According to transition-state theory on ωB97M-V//r2SCAN+rVV10, C6H6 adsorbed on amorphous SiO2 with a methylated surface, used as a model of SiOCH, having 2.8 Si-CH3 and 1.4 OH per square nanometer (1.45 nm² cell) (remark: not checked against measurements; one patch of a glass that a learned potential made; the slab may have a lower form) has an Arrhenius activation energy of molecular desorption at 250 °C of 0.53 eV, a log10 k_des (k_des in s⁻¹) for desorption of the intact molecule at 150 °C of 8.7, a log10 k_des (k_des in s⁻¹) for desorption of the intact molecule at 250 °C of 9.9, a log10 k_des (k_des in s⁻¹) for desorption of the intact molecule at 350 °C of 10.7 and a log10 k_des (k_des in s⁻¹) for desorption of the intact molecule at 450 °C of 11.3.
At the transition-state theory on rev-vdW-DF2//r2SCAN+rVV10 level, bis(ethylcyclopentadienyl)ruthenium adsorbed on a full inhibitor layer of bis(dimethylamino)dimethylsilane (bound by SiMe2(NMe2)2 → SiC6H17N2* + ½ H2; 2.0 per nm²), less one molecule per cell, on bare Mo(110) (1.54 nm² cell) (remark: not checked against measurements; with estimated vibrations) shows an Arrhenius activation energy of molecular desorption at 250 °C of 2.10 eV, a log10 k_des (k_des in s⁻¹) for desorption of the intact molecule at 150 °C of -6.6, a log10 k_des (k_des in s⁻¹) for desorption of the intact molecule at 250 °C of -1.8 and a log10 k_des (k_des in s⁻¹) for desorption of the intact molecule at 350 °C of 1.4.
At the transition-state theory on r2SCAN+rVV10 level, Mo(CO)6 adsorbed on a full inhibitor layer of butyltrihydroxysilane (bound by Si(nBu)(OH)3 → SiC4H11O3* + ½ H2; 5.4 per nm²), less one molecule per cell, on clean (110) facet of W (1.48 nm² cell) (remark: not checked against measurements; the reference layer relaxed to a lower form; with estimated vibrations) shows an Arrhenius activation energy of molecular desorption at 250 °C of 0.48 eV, a log10 of the pre-exponential for desorption of the adsorbed molecule without reaction, in s⁻¹, at 250 °C of 16.4, a log10 k_des (k_des in s⁻¹) for desorption of the intact molecule at 150 °C of 10.7, a log10 k_des (k_des in s⁻¹) for desorption of the intact molecule at 250 °C of 11.8 and a log10 k_des (k_des in s⁻¹) for desorption of the intact molecule at 350 °C of 12.5.
At the transition-state theory on HSE06-D3(BJ)//r2SCAN+rVV10 level, butyl(dimethylamino)dimethylsilane adsorbed on amorphous HfO2 film surface with an areal OH density of 6.7/nm² (1.19 nm² cell) (remark: not checked against measurements; crowded by its periodic images; one patch of a glass that a learned potential made) shows an Arrhenius activation energy of molecular desorption at 250 °C of 1.45 eV, a log10 k_des (k_des in s⁻¹) for desorption of the intact molecule at 150 °C of 3.1, a log10 k_des (k_des in s⁻¹) for desorption of the intact molecule at 250 °C of 6.4, a log10 k_des (k_des in s⁻¹) for desorption of the intact molecule at 350 °C of 8.6 and a log10 k_des (k_des in s⁻¹) for desorption of the intact molecule at 450 °C of 10.2.
At the transition-state theory on r2SCAN+rVV10 level, bis(ethylcyclopentadienyl)ruthenium adsorbed on a full inhibitor layer of (dimethylamino)trimethylsilane (bound by SiMe3(NMe2) + H* → SiC3H9* + C2H7N; 2.0 per nm²), less one molecule per cell, on beta-Si3N4 (0001) with 6.0 OH and 6.0 NH groups per nm² (1.50 nm² cell) (remark: not checked against measurements; the slab has a lower form; with estimated vibrations) shows an Arrhenius activation energy of molecular desorption at 250 °C of 1.00 eV, a log10 of the pre-exponential for desorption of the adsorbed molecule without reaction, in s⁻¹, at 250 °C of 18.2, a log10 k_des (k_des in s⁻¹) for desorption of the intact molecule at 150 °C of 6.3, a log10 k_des (k_des in s⁻¹) for desorption of the intact molecule at 250 °C of 8.6 and a log10 k_des (k_des in s⁻¹) for desorption of the intact molecule at 350 °C of 10.1.
According to transition-state theory on optB88-vdW//r2SCAN+rVV10, MoCl5 adsorbed on a full inhibitor layer of butyltrihydroxysilane (bound by Si(nBu)(OH)3 + OH* → SiC4H11O3* + H2O; 3.6 per nm²), less one molecule per cell, on amorphous Al2O3 film surface with an areal OH density of 7.2/nm² (1.11 nm² cell) (remark: not checked against measurements; one patch of a glass that a learned potential made; the reference layer relaxed to a lower form; the slab has a lower form; with estimated vibrations) has an Arrhenius activation energy of molecular desorption at 400 °C of 1.41 eV, a log10 k_des (k_des in s⁻¹) for desorption of the intact molecule at 250 °C of 3.4, a log10 k_des (k_des in s⁻¹) for desorption of the intact molecule at 400 °C of 6.5 and a log10 k_des (k_des in s⁻¹) for desorption of the intact molecule at 550 °C of 8.4.
According to transition-state theory on rev-vdW-DF2//r2SCAN+rVV10, MoCl5 adsorbed on a full inhibitor layer of ethanol (bound by EtOH → C2H5O* + ½ H2; 5.7 per nm²) on bare Ru(0001) (1.57 nm² cell) (remark: not checked against measurements; it binds more strongly between the inhibitors; the adsorbed precursor is ionized, so this holds only at about one per cell; with estimated vibrations) has an Arrhenius activation energy of molecular desorption at 400 °C of 1.28 eV, a log10 k_des (k_des in s⁻¹) for desorption of the intact molecule at 250 °C of 4.4, a log10 k_des (k_des in s⁻¹) for desorption of the intact molecule at 400 °C of 7.2 and a log10 k_des (k_des in s⁻¹) for desorption of the intact molecule at 550 °C of 9.0.